{"formula": "Ta5NbN6", "sg": "P-62m, hexagonal", "xc": "DFT-PBEsol", "N(E) within ~0.4 eV of E_F [states/eV per atom]": 0.185, "G_VRH [GPa]": 225.2, "aggregate Young's modulus Y (VRH) [GPa]": 558.9, "maximum zone-centre vibrational frequency of the computational cell [cm-1]": 671.1, "E_mix (ref. NbN and TaN, both P63/mmc) [meV/atom]": -2.968, "polycrystalline Poisson's ratio ν (Hill average)": 0.241}
{"formula": "Sr4InGa5Si2", "sg": "Imm2", "xc": "DFT-r2SCAN", "N(E) within ~0.4 eV of E_F [states/eV per atom]": 0.352}
{"formula": "ordered SrAg3Al1.5Ga0.5", "sg": "P-6m2, hexagonal", "xc": "SCAN+rVV10", "remark": "doubtful", "N(E) within ~0.4 eV of E_F [states/eV per atom]": 0.418}
{"formula": "Ta2TiCo9", "sg": "P-3m1, trigonal", "case": "-3% biaxial strain in the (0001) plane", "xc": "DFT-PBEsol", "N(E) within ~0.4 eV of E_F [states/eV per atom]": 1.120, "strain energy [meV/atom]": 41.07, "half-trace of the in-plane stress tensor (compression negative) [GPa]": -20.65}
{"formula": "YPb2", "sg": "P21/m, monoclinic", "xc": "r2SCAN+SOC", "remark": "doubtful", "N(E) within ~0.4 eV of E_F [states/eV per atom]": 0.519}
{"formula": "Ba2Ca6ZnAg3", "sg": "I4mm, tetragonal", "xc": "r2SCAN+SOC", "N(E) within ~0.4 eV of E_F [states/eV per atom]": 0.827}
{"formula": "La2IrAg", "sg": "P21/m", "xc": "AM05", "N(E) within ~0.4 eV of E_F [states/eV per atom]": 0.727}
{"formula": "ordered Ba0.5Sr0.5PdSiGe2", "sg": "Amm2, orthorhombic", "xc": "DFT-r2SCAN", "N(E) within ~0.4 eV of E_F [states/eV per atom]": 0.339, "E_mix (ref. BaPdSiGe2 and SrPdSiGe2, both I4mm) [meV/atom]": 2.348}
{"formula": "ReRh2Al3", "sg": "P4/mmm", "xc": "revTPSS", "N(E) within ~0.4 eV of E_F [states/eV per atom]": 0.533}
{"formula": "HfTa2Pt2S10", "sg": "C2/m, monoclinic", "xc": "DFT-r2SCAN", "N(E) within ~0.4 eV of E_F [states/eV per atom]": 0.291}
{"formula": "Y6InBiO2", "sg": "Fm-3m, cubic", "xc": "DFT-PBEsol", "N(E) within ~0.4 eV of E_F [states/eV per atom]": 0.825, "G_VRH [GPa]": 31.33, "aggregate Young's modulus Y (VRH) [GPa]": 83.84, "maximum zone-centre vibrational frequency of the computational cell [cm-1]": 380.4, "E_mix (ref. Y3InO and Y3BiO, both Pm-3m) [meV/atom]": 3.278, "polycrystalline Poisson's ratio ν (Hill average)": 0.338}
{"formula": "Hf3TaS6Se2", "sg": "C2/m, monoclinic", "xc": "HSE06+D3(BJ)", "N(E) within ~0.4 eV of E_F [states/eV per atom]": 0.277}
{"formula": "Y2CoNiIn4", "sg": "Amm2, orthorhombic", "xc": "DFT-PBEsol", "N(E) within ~0.4 eV of E_F [states/eV per atom]": 0.670, "G_VRH [GPa]": 40.60, "aggregate Young's modulus Y (VRH) [GPa]": 106.2, "maximum zone-centre vibrational frequency of the computational cell [cm-1]": 207.0, "E_mix (ref. YNiIn2 and YCoIn2, both Cmcm) [meV/atom]": -0.768, "polycrystalline Poisson's ratio ν (Hill average)": 0.308}
{"formula": "SnMoTe4", "sg": "Pmmn, orthorhombic", "xc": "rVV10", "N(E) within ~0.4 eV of E_F [states/eV per atom]": 0.673, "G_VRH [GPa]": 13.92, "aggregate Young's modulus Y (VRH) [GPa]": 36.85, "polycrystalline Poisson's ratio ν (Hill average)": 0.323}
{"formula": "L10 ZnPt", "sg": "P4/mmm", "case": "on the lattice of MnPt", "xc": "WC", "N(E) within ~0.4 eV of E_F [states/eV per atom]": 0.252}
{"formula": "SrEuAu2P2", "sg": "Imm2", "xc": "LDA+U", "N(E) within ~0.4 eV of E_F [states/eV per atom]": 0.200, "spin polarization near E_F [%]": 24.59, "maximum spin magnetic moment on a single atom [μB]": 6.743}
{"formula": "Ti2SnAsTe2", "sg": "P-4m2, tetragonal", "xc": "r2SCAN+rVV10", "N(E) within ~0.4 eV of E_F [states/eV per atom]": 0.578}
{"formula": "Ba4Ga4AlSi3", "sg": "I-42m", "xc": "DFT-PBEsol", "N(E) within ~0.4 eV of E_F [states/eV per atom]": 0.496, "maximum zone-centre vibrational frequency of the computational cell [cm-1]": 267.0}
{"formula": "Sr3Cu2O5", "sg": "Immm, orthorhombic", "xc": "DFT-HSE06", "N(E) within ~0.4 eV of E_F [states/eV per atom]": 0.154}
{"formula": "dicalcium cuprate (Ca2CuO3)", "sg": "Immm, orthorhombic", "xc": "DFT-PBEsol", "N(E) within ~0.4 eV of E_F [states/eV per atom]": 0.135}
{"formula": "La6SbAs2Te3", "sg": "C2/m, monoclinic", "xc": "DFT-r2SCAN", "N(E) within ~0.4 eV of E_F [states/eV per atom]": 0.446, "maximum zone-centre vibrational frequency of the computational cell [cm-1]": 162.3, "E_mix (ref. La2AsTe and La2SbTe, both P4/mmm) [meV/atom]": -0.821}
{"formula": "Cu5Ag", "sg": "P2/m, monoclinic", "xc": "optB86b-vdW", "N(E) within ~0.4 eV of E_F [states/eV per atom]": 0.304}
{"formula": "ordered CuTi2Sb0.5P2.5", "sg": "Fmm2, orthorhombic", "xc": "r2SCAN+SOC", "N(E) within ~0.4 eV of E_F [states/eV per atom]": 0.524}
{"formula": "PbGe5C2", "sg": "Pmm2", "xc": "GFN1-xTB (tight binding)", "N(E) within ~0.4 eV of E_F [states/eV per atom]": 0.066, "maximum zone-centre vibrational frequency of the computational cell [cm-1]": 559.5}
{"formula": "TiIrRhPt", "sg": "Pmmm, orthorhombic", "xc": "DFT-r2SCAN", "N(E) within ~0.4 eV of E_F [states/eV per atom]": 0.513, "maximum zone-centre vibrational frequency of the computational cell [cm-1]": 249.8}
{"formula": "Ba2CrNbS6", "sg": "Fm-3m, cubic", "xc": "DFT (LDA)", "remark": "not the ground state", "N(E) within ~0.4 eV of E_F [states/eV per atom]": 0.443, "spin polarization near E_F [%]": 32.62, "maximum spin magnetic moment on a single atom [μB]": 2.683}
{"formula": "ordered Zn0.75Hg0.25Sn2", "sg": "Pm-3m, cubic", "xc": "optB88-vdW", "remark": "doubtful", "N(E) within ~0.4 eV of E_F [states/eV per atom]": 0.370}
{"formula": "Hf2V4CN5", "sg": "P3m1, trigonal", "case": "on the lattice of Hf2Ti4CN5", "xc": "MS1", "N(E) within ~0.4 eV of E_F [states/eV per atom]": 0.641}
{"formula": "Zr5VN6", "sg": "P-3m1, trigonal", "xc": "DFT-PBEsol", "remark": "not the ground state; doubtful", "N(E) within ~0.4 eV of E_F [states/eV per atom]": 0.467, "G_VRH [GPa]": 155.1, "aggregate Young's modulus Y (VRH) [GPa]": 391.6, "elastic stiffness coefficient c11 [GPa]": 461.6, "elastic stiffness coefficient c12 [GPa]": 165.9, "elastic stiffness coefficient c13 [GPa]": 193.7}
{"formula": "iron mononitride (FeN)", "sg": "I4/mmm, tetragonal", "xc": "SCAN+rVV10", "N(E) within ~0.4 eV of E_F [states/eV per atom]": 0.769, "maximum spin magnetic moment on a single atom [μB]": 3.201}
{"formula": "Ta5MoCN5", "sg": "P3m1, trigonal", "xc": "r2SCAN+SOC", "N(E) within ~0.4 eV of E_F [states/eV per atom]": 0.236}
{"formula": "RbFeO3", "sg": "R-3m, rhombohedral", "xc": "rMS-RPBEl", "N(E) within ~0.4 eV of E_F [states/eV per atom]": 0.359}